formula & system & functional & remark & result \\
\hline
substrate-free ZrO$_{2}$ film 6 cation layers thick, cut parallel to the (001) plane of the monoclinic P21/c crystal & NH$_{3}$ uptake: 1 per 27 Å² per face & r2SCAN+rVV10 & not checked against measurements & interlayer separation Δz between cation planes 1 and 2 (plane 1 at the surface, two-face average) 2.626 Å; interlayer separation Δz between cation planes 2 and 3 (plane 1 at the surface, two-face average) 2.620 Å; interlayer separation Δz between cation planes 3 and 4 (plane 1 at the surface, two-face average) 2.623 Å \\
beta-Si$_{3}$N$_{4}$ & O$_{i}$-O$_{N}$ complex, charge 0, spin 1/2, on the N site with 3 Si at a mean 1.73 Å, about Cs symmetry, nucleus: Si with 1 O at 1.64 Å and 3 N at 1.71 to 1.73 Å, part of the defect, 1.64 Å from the atom with the most spin & DD-PBE0 on HSE06 geometries & the isotropic part lacks core polarization & A$_{iso}$(²⁹Si) 20.0 MHz; silicon-29 dipolar hyperfine coupling constant (A∥ − A$_{iso}$)/2 -0.68 MHz \\